Simulation summary

We ran transition-state theory on optB88-vdW//r2SCAN+rVV10 on the reaction [C4H9S]* + Co(CO)3(NO) → [C4H9S]Co(CO)2(NO)* + CO at a full inhibitor layer of butanethiol (bound by BuSH → C4H9S* + ½ H2; 6.1 per nm²) on clean (111) facet of Cu (1.48 nm² slab cell, gas phase at 10 Pa) (remark: not checked against measurements; from a constrained structure, not a true saddle; the final products' energy is unknown; with estimated vibrations) and found that its log10 of the site-normalised net rate (s⁻¹) at 150 °C, parallel reactions not considered is -41.8, its log10 of the site-normalised net rate (s⁻¹) at 250 °C, parallel reactions not considered is -33.8 and its log10 of the site-normalised net rate (s⁻¹) at 350 °C, parallel reactions not considered is -28.4. We ran transition-state theory on optB88-vdW//r2SCAN+rVV10 on the reaction ZrCp(NMe2)3 → Zr(C5H5)(NMe2)2* + NMe2* (ZrCp(NMe2)3 = (cyclopentadienyl)tris(dimethylamido)zirconium) at a full inhibitor layer of (dimethylamino)trimethylsilane (bound by SiMe3(NMe2) → SiC5H14N* + ½ H2; 2.0 per nm²) on bare W(110) (1.48 nm² cell, gas at 10 Pa) (remark: not checked against measurements; an unconfirmed saddle; the inhibitors move aside, over an unknown barrier; with estimated vibrations) and found that its lg(k/s⁻¹) for the reaction starting from the adsorbed state, 250 °C is -18.8. We ran transition-state theory on r2SCAN+rVV10 on the reaction Ru(tmm)(CO)3 → Ru(tmm)(CO)2* + CO* (Ru(tmm)(CO)3 = tricarbonyl(trimethylenemethane)ruthenium) at a full inhibitor layer of diethyl sulfide (bound by Et2S → C2H5S* + C2H5*; 2.2 per nm²) on clean (100)-oriented TiN surface (1.78 nm² slab cell, gas phase at 10 Pa) (remark: not checked against measurements; a higher saddle may lie on the way; an unconfirmed saddle; other bonds change too; with estimated vibrations) and found that its log10 of the first-order pre-exponential factor for reaction of the adsorbed species in s⁻¹ at 250 °C is 13.1 and its lg(k/s⁻¹) for the reaction starting from the adsorbed state, 250 °C is -7.9. When the reaction MoOF3* + H2 → MoHOF2* + HF on (0001)-oriented AlN (uppermost Al sites ¾ NH2, ¼ NH3) with N-bound MoOF3 left by HF elimination between MoOF4 and a surface N-H group (1.00 nm² slab cell, gas phase at 10 Pa) is calculated with transition-state theory on ωB97M-V//r2SCAN+rVV10 (remark: not checked against measurements; the polar slab has an unscreened field; the precursor's own reaction is doubtful; the reference surface relaxed to a lower form), the log10 of the site-normalised net rate (s⁻¹) at 150 °C, parallel reactions not considered is -14.9, the log10 of the site-normalised net rate (s⁻¹) at 250 °C, parallel reactions not considered is -11.6, the log10 of the site-normalised net rate (s⁻¹) at 350 °C, parallel reactions not considered is -9.3 and the log10 of the site-normalised net rate (s⁻¹) at 450 °C, parallel reactions not considered is -7.7. We ran rev-vdW-DF2//r2SCAN+rVV10 on the reaction [C2H3O2]* + CoCp(CO)2 → [C2H3O2]Co(C5H5)(CO)* + CO (CoCp(CO)2 = dicarbonyl(cyclopentadienyl)cobalt) at a full inhibitor layer of acetic acid (bound by AcOH + OH* → C2H3O2* + H2O; 0.7 per nm²) on methylated amorphous SiO2 (a model of SiOCH), with 2.8 Si-CH3 and 1.4 OH per nm² (1.45 nm² cell) (remark: not checked against measurements; one patch of a glass that a learned potential made; the slab may have a lower form) and found that its apparent barrier (transition state vs. separated reactants) is 1.64 eV, its E_a from the adsorbed state is 2.22 eV, its reaction energy from the separated reactants to the adsorbed products is 1.20 eV and its ΔE_rxn (separated reactants → separated products) is 1.41 eV. We ran transition-state theory on optB88-vdW//r2SCAN+rVV10 on MoCl5 adsorbed on a full inhibitor layer of aniline (bound by aniline → C6H6N* + ½ H2; 3.0 per nm²), less one molecule per cell, on clean (111) facet of Rh (0.99 nm² supercell) (remark: not checked against measurements; its electronic state is in doubt; r2SCAN+rVV10's magnetism here may be an artefact; with estimated vibrations) and found that its Arrhenius parameter E_a of molecular desorption at 400 °C is 2.58 eV, its log10 of the rate coefficient for molecular desorption in s⁻¹ at 250 °C is -6.5, its log10 of the rate coefficient for molecular desorption in s⁻¹ at 400 °C is -0.9 and its log10 of the rate coefficient for molecular desorption in s⁻¹ at 550 °C is 2.6. We ran transition-state theory on r2SCAN+rVV10 on HfCl4 adsorbed on a full inhibitor layer of aniline (bound by aniline + OH* → C6H6N* + H2O; 4.2 per nm²), less one molecule per cell, on a-HfO2 (6.7 OH/nm²) (1.19 nm² slab cell, gas phase at 10 Pa) (remark: not checked against measurements; it binds more strongly between the inhibitors; one patch of a glass that a learned potential made; rates may be too high at low temperature; with estimated vibrations) and found that its log10 of the equilibrium fractional coverage by the intact molecule at 250 °C, ignoring reactions is -6.6. When the reaction HfCl4 → HfCl3* + Cl* at a full inhibitor layer of trimethoxy(propyl)silane (bound by Si(nPr)(OMe)3 → SiC6H15O3* + ½ H2; 1.4 per nm²), less one molecule per cell, on clean (0001) facet of Co (1.47 nm² slab cell, gas phase at 10 Pa) is calculated with transition-state theory on r2SCAN+rVV10 (remark: not checked against measurements; from a constrained structure, not a true saddle; with estimated vibrations), the log10 of the first-order pre-exponential factor for reaction of the adsorbed species in s⁻¹ at 250 °C is 13.1 and the lg(k/s⁻¹) for the reaction starting from the adsorbed state, 250 °C is 12.0.